Calculated properties

ordered WS₀.₇₅Se₁.₂₅ in P3m1, (0001) biaxial strain, ε = +1%; PBE+D3(BJ); hole conductivity effective mass (directional harmonic mean): 0.858 m₀; strain energy: 2.871 meV per atom; average in-plane stress (tensile positive): 2.487 GPa
Mg₂CdZn₅Se₈ (magnesium cadmium zinc selenide) in R3m, (0001) biaxial strain, ε = -1%; DFT-PBEsol; hole conductivity effective mass (directional harmonic mean): 0.425 m₀; strain energy: 1.526 meV per atom; average in-plane stress (tensile positive): -0.998 GPa
Li₄SrN₂ (lithium strontium nitride) in I4₁/amd, (001) biaxial strain, ε = -1.5%; DFT-PBEsol (remark: doubtful); hole conductivity effective mass (directional harmonic mean): 4.059 m₀
CdZn3S2Te2 in P-4m2, -0.8% biaxial strain in the (001) plane; DFT-PBE (remark: doubtful); hole conductivity effective mass (directional harmonic mean): 0.217 m₀
YTlO₃ (yttrium thallium oxide) in R32; DFT-PBE; hole conductivity effective mass (directional harmonic mean): 2.048 m₀; modulus of rigidity (Hill average): 38.17 GPa; Hill-averaged Young's modulus: 103.8 GPa; single-crystal elastic constant C11: 200.2 GPa; single-crystal elastic constant C12: 113.6 GPa
Al6As2PSb3 in Cm, +0.75% shear strain between [100] and [010]; DFT-PBEsol; hole conductivity effective mass (directional harmonic mean): 0.219 m₀; strain energy: 0.164 meV per atom; shear stress σ_s: 0.274 GPa
LiCoOSe in R3m, at 6 GPa; DFT-r2SCAN (remark: doubtful); hole conductivity effective mass (directional harmonic mean): 3.266 m₀
ordered AgCl₀.₅I₀.₅ in R3̄m; DFT (LDA) (remark: doubtful: the gap is so narrow that the bands may be inverted); hole conductivity effective mass (directional harmonic mean): 0.371 m₀
ordered Hf₀.₂₅Zr₀.₇₅O₂ in Pmmm, at 3 GPa; DFT-r2SCAN (remark: doubtful); hole conductivity effective mass (directional harmonic mean): 0.708 m₀
Mg₂Cd₄Se₃Te₃ in P3m1; DFT-PBEsol; hole conductivity effective mass (directional harmonic mean): 0.249 m₀
ordered Mg₀.₂Zn₀.₈O in R3m; DFT-PBE; hole conductivity effective mass (directional harmonic mean): 0.554 m₀
Cs₂SnPbI₆ (cesium tin lead iodide) in P4/m; DFT-PBEsol; hole conductivity effective mass (directional harmonic mean): 0.115 m₀
CsLuC2O6 in C2/c, +1% uniaxial strain along [100]; r²SCAN+D4 (remark: doubtful); hole conductivity effective mass (directional harmonic mean): 2.961 m₀
α-Bi2O3 in P21/c, -3% biaxial strain in the (010) plane; DFT-r2SCAN; hole conductivity effective mass (directional harmonic mean): 1.185 m₀; strain energy: 13.86 meV per atom; average in-plane stress (tensile positive): -4.371 GPa
Cs2Pb2Cl3Br3 in P-4m2, +2% biaxial strain in the (001) plane; DFT-PBEsol; hole conductivity effective mass (directional harmonic mean): 0.207 m₀
scheelite-type NaO₄I, (001) biaxial strain, ε = +1.5%; DFT (LDA) (remark: doubtful); hole conductivity effective mass (directional harmonic mean): 4.662 m₀
Al₂Ga₂SiO₈ in C2/m, +1.6% axial strain along [100] at fixed cross-section; DFT (LDA); hole conductivity effective mass (directional harmonic mean): 3.193 m₀
alpha-PbO2-type TiO₂, +1% axial strain along [001] at fixed cross-section; GFN1-xTB (tight binding); hole conductivity effective mass (directional harmonic mean): 1.151 m₀; strain energy: 0.822 meV per atom; σ (uniaxial, tension positive): 2.838 GPa; vs observed: unstrained TiO2 (anatase, I41/amd): hole mass = 0.8 m_e
moschelite (HgI), under uniaxial strain of +0.75% in the [100] direction; rev-vdW-DF2 (remark: doubtful); hole conductivity effective mass (directional harmonic mean): 0.544 m₀
Al₃PAs₂ in P3m1; DFT-r2SCAN; hole conductivity effective mass (directional harmonic mean): 0.294 m₀
NaLuO₂ (sodium lutetium oxide) in R3̄m; DFT-PBE (remark: doubtful); hole conductivity effective mass (directional harmonic mean): 0.969 m₀
InHF2 in P4/mmm, -0.8% biaxial strain in the (001) plane; PBEsol+D3(BJ); hole conductivity effective mass (directional harmonic mean): 0.559 m₀; strain energy: 2.120 meV per atom; average in-plane stress (tensile positive): -2.179 GPa
MgZnSnSe₄ (magnesium zinc tin selenide) in I4̄, +2.25% [001]/[100] shear strain; DFT-PBEsol; hole conductivity effective mass (directional harmonic mean): 0.360 m₀; strain energy: 1.041 meV per atom; shear stress σ_s: 0.560 GPa
BeZnS₂ (beryllium zinc sulfide) in R3m, (0001) biaxial strain, ε = +3%; DFT-PBEsol; hole conductivity effective mass (directional harmonic mean): 0.621 m₀; strain energy: 15.73 meV per atom; average in-plane stress (tensile positive): 4.836 GPa
HfTiGe₂O₈ in Cm; DFT-PBE (remark: doubtful); hole conductivity effective mass (directional harmonic mean): 6.622 m₀
GaAs (gallium arsenide), +3% [110]/[001] shear strain; DFT-PBEsol; hole conductivity effective mass (directional harmonic mean): 0.064 m₀; strain energy: 3.518 meV per atom; shear stress σ_s: 1.651 GPa; vs observed: unstrained GaAs (F-43m): hole mass = 0.5 m_e (averaged)
ordered ZnS₀.₅Se₀.₅ in P3m1; DFT-PBEsol; hole conductivity effective mass (directional harmonic mean): 0.360 m₀
K₃Ta₂NbO₉ (potassium tantalum niobium oxide) in P4/mmm, +6.75% [100]/[001] shear strain; DFT-PBEsol (remark: doubtful); hole conductivity effective mass (directional harmonic mean): 1.435 m₀
MgO in P42/mnm, -1% uniaxial strain along [001]; DFT-PBEsol; hole conductivity effective mass (directional harmonic mean): 1.944 m₀; strain energy: 0.493 meV per atom; σ (uniaxial, tension positive): -1.256 GPa
NbOBrI, sheet; DFT-PBE; hole conductivity effective mass (directional harmonic mean): 3.853 m₀
InVC₂ (indium vanadium carbide) in P6₃mc; DFT-PBEsol; hole conductivity effective mass (directional harmonic mean): 0.491 m₀
Sc₂Ge₂Te₅ in P3̄m1, under uniaxial strain of -3.6% in the [0001] direction; GLLB-SC; hole conductivity effective mass (directional harmonic mean): 0.240 m₀